| compound | case | method | remark | O 1s XPS binding energy shift (initial-state approximation) referenced to the mean of all O sites in the defect-free film [eV] | ΔE$_B$(O 1s, initial state) with respect to the same site in the defect-free cell [eV] |
|---|---|---|---|---|---|
| amorphous InGaZnO$_4$ with a low mass density of 5.53 g cm⁻³ | O atom (bonded to 1 In, 1 Ga and 1 Zn; 3.59 Å from the defect) at an O vacancy (charge +2; the missing O was bonded to 1 In, 1 Ga and 1 Zn; nearest metals Ga at 1.8 Å, Zn at 1.8 Å, In at 2.2 Å, Zn at 2.8 Å and Zn at 3.3 Å) | DFT-r2SCAN | not checked against measurements; a learned potential made the glass; without the cell's charged background, about 0.2 eV higher per unit of positive charge; with the core hole its sign may differ | -0.33 | -0.15 |